DFT results

When a C interstitial next to Sb on a lattice site in diamond cubic silicon (charge 0, Cs symmetry, local vibrational mode: the 3rd highest of 3, mostly of atoms other than the defect's C) is calculated with DFT-r2SCAN, the harm. freq. is 531 cm⁻¹ and the harmonic frequency calculated in the 64-atom host supercell with one k-point is 541 cm⁻¹.
When the band of the Si-O stretch of OH bonded to Si (mixed with the motion of the slab's own bonds; one mode per cell) at the reacting site after the step O-H* + SiMe3Cl → O-SiMe2Cl* + CH4 on amorphous SiO2 with 4.1 OH per nm² (1.5 nm² cell) is calculated with rev-vdW-DF2 (remark: such values missed their lab check in r2SCAN+rVV10; one small patch, and a learned potential made the glass; the product may have lower forms; less sure, as it couples to atoms that were held), the harm. freq. is 888 cm⁻¹.